1. Ge(100)-(2×1) surface with one OH and one H per dimer (all OH on the same side of the dimer row), etch step (*Ge)2(*GeH)Ge(OH) + HCl(g) → (*Ge)2(*GeH)GeCl + H2O(g) (HCl replacing OH), at the Ge that starts bonded to O at 1.80, Ge at 2.44, Ge at 2.45 and Ge at 2.52 Å, whose 1.80 Å bond breaks, 1.28 nm² cell: r2SCAN+rVV10 length of the newly formed Ge–Cl bond in the product 2.20 angstrom